Simulation summary

With r²SCAN, we obtain for In4Pd2Sr in #62 an average Bader volume of Sr of 18.7 Å^3, an average Bader volume of Pd of 23.4 Å^3 and an average Bader volume of In of 23.0 Å^3.

Calculations on ScSrKBr6 in #163 with r2SCAN+rVV10 shifted to the HSE06 gap yield an ordinary refractive index at 589 nm of 1.80 and a n (E ∥ c, λ = 589 nm) of 1.78.

With r²SCAN, we obtain for Au6CaSr in #200 an occupation n_5d per Au atom of 9.8 and an EF-referenced center of mass of the occupied Au 5d partial DOS of -4.18 eV.

With r²SCAN, we obtain for FeMnCr in #107 an unscreened free-carrier plasma energy ħω_p of 3.94 eV, a smallest eigenvalue of the unscreened plasma frequency tensor of 2.49 eV, a lowest plasmon energy of 15.96 eV, a solar-weighted absorptance of an optically thick sample of 44 %, a luminous transmittance of a 10 nm thick film of 19 % and an energy width ΔE of the hyperbolic window of 0.00 eV.

Calculations on MnCoP2O7 in #1 with r2SCAN+U yield a ratio of bulk modulus to shear modulus of 2.46, a longitudinal sound velocity vL of 7.24 km/s, a S-wave velocity VS of 3.72 km/s, an average sound velocity of 4.17 km/s, a Debye characteristic temperature of 555 K and a lower limit of lattice thermal conductivity of 1.6 W/(m·K).

Calculations on Ni3Co5 in #119 with r²SCAN yield an interband part of Im ε(ω) at a photon energy of 3 eV of 17 and an interband part of Im ε(ω) at a photon energy of 5 eV of 4.0.

With r²SCAN, we obtain for Ir3Sc2Si4 in #64 a formation energy from the elements of -0.98 eV per atom.

Calculations on GaSc4CSb in #63 with r²SCAN yield an intraband plasma frequency of 1.08 eV, a Fermi velocity vF (rms) of 3.26 ×10⁵ m/s, a resistivity–mean free path product (ρλ) of 146 ×10⁻¹⁶ Ω m², a ħω_p,min of 0.82 eV, a highest plasma frequency ωp in any direction of 1.45 eV and a product of resistivity and electron mean free path along the most favourable axis of 92.5 ×10⁻¹⁶ Ω m².

Calculations on In5Rh2Ba in #71 with r²SCAN yield an interband part of Im ε(ω) at a photon energy of 3 eV of 8.7 and an interband part of Im ε(ω) at a photon energy of 5 eV of 6.4.

Calculations on MoTi in #74 with r²SCAN yield a C44 of 88.2 GPa, a C55 of 82.6 GPa and a C66 of 13.6 GPa.

With r²SCAN, we obtain for Ca2YbSbO6 in Pc an Yb magnetic moment of 0.93 Bohr magnetons.

Calculations on Ga3In4ZnBa2 in #115 with r²SCAN yield an average net Bader charge per Ba atom of 1.24 e, an average net Bader charge per Zn atom of -0.25 e, an average net Bader charge per In atom of -0.22 e and an average net Bader charge per Ga atom of -0.45 e.

With r2SCAN+rVV10, we obtain for AgS2O6Cl2 in P-1 an effective electron mass in the a direction of 3.2 m_0.

Calculations on AgMgSe2O6 in #12 with r²SCAN yield an occupation n_4d per Ag atom of 9.4, an occupied Ag 4d band center relative to the valence band maximum of -3.42 eV, an occupation n_4p per Se atom of 2.1, an occupied Se 4p band center relative to the valence band maximum of -5.15 eV, an occupation n_2p per O atom of 5.0 and an occupied O 2p band center relative to the valence band maximum of -3.06 eV.

With r2SCAN+U, we obtain for YBiNi2O6 in R3 a valence-band hole effective mass within the ab plane of 6.8 m_0 and a hole mass parallel to the c-axis of 4.7 m_0.

With r²SCAN, we obtain for Ta3Nb2Al in Cmmm a reflectivity (450 nm) of 54 %, a reflectivity (550 nm) of 60 %, a reflectivity (633 nm) of 61 % and a reflectivity (650 nm) of 60 %.

Calculations on MgVPd6 in P4/mmm with r²SCAN yield an average on-site plus induced spin moment μs per V of 0.92 Bohr magnetons.

Calculations on Ca8NiAu2 in C2/m with r²SCAN yield an occupation n_3d per Ni atom of 9.2, an EF-referenced center of mass of the occupied Ni 3d partial DOS of -1.71 eV, an occupation n_5d per Au atom of 9.9 and an EF-referenced center of mass of the occupied Au 5d partial DOS of -4.95 eV.

Calculations on BiPd3Ba in #74 with r2SCAN+rVV10 yield a Ba 5d partial density of states at the Fermi level per eV per Ba atom of 0.29, a Pd 4d partial density of states at the Fermi level per eV per Pd atom of 0.36, a Bi 6s partial density of states at the Fermi level per eV per Bi atom of 0.049 and a Bi 6p partial density of states at the Fermi level per eV per Bi atom of 0.68.

Calculations on Ru5ZrHf4 in #123 with r²SCAN yield a mean ε2 over 800–2500 nm (interband only, no Drude term) of 27.

With r2SCAN+rVV10, we obtain for NiSr2Ge in #160 a C11 of 64.3 GPa, a C12 of 25.6 GPa, a C13 of 8.4 GPa, a C33 of 39.2 GPa, a C44 of 3.8 GPa and a C14 of 1.7 GPa.

Calculations on In3Gd in #221 with r²SCAN yield a CIELAB lightness of 87, a redness (a*) of 1, a b* coordinate in CIELAB colour space of 3 and a CIE 1976 a,b chroma of 3.

With r2SCAN shifted to the HSE06 gap, we obtain for K2RaTa2O7 in I4/mmm an ordinary refractive index at 589 nm of 2.01 and a n (E ∥ c, λ = 589 nm) of 2.05.

With r²SCAN, we obtain for CaNiRhGe2 in I-4m2 a total magnetic moment per atom of 0.07 μB/atom.